First-principles data

At the HSE06@PBE level, a two-dimensional crystal of Mo3Se6Te2W (remark: doubtful) shows an electron affinity (EA) of 3.28 eV.